Calculated properties

| crystal | case | method | remark | NQCC C_Q for ¹⁷O [MHz] | quadrupolar asymmetry |
|---|---|---|---|---|---|
| amorphous 3:1:2 indium-gallium-zinc oxide | O atom (bonded to 2 In, 1 Ga and 1 Zn; to 2 In and 1 Ga without the defect; 4.00 Å from the defect) at interstitial H (charge -1; as H on metal; nearest metals In at 1.8 Å, In at 2.1 Å, Zn at 2.6 Å, Ga at 3.1 Å and In at 3.2 Å) | r²SCAN | such values missed their lab check; a learned potential made the glass; usually not the lowest form at this charge | 4.45 | 0.48 |